Computed values

With RPBE on r2SCAN geometries, we obtain for amorphous Ru46W28N26 with one Ru atom replaced by La (mean of the per-site values) (remark: not checked against measurements; a learned potential made the glass; some hops differ from the host atom's; only 1 site gave a value; sites were chosen for an easy hop of the host's atom) an attractive interaction energy with a neighbouring Ru vacancy (negative if repulsive) of 2.16 eV.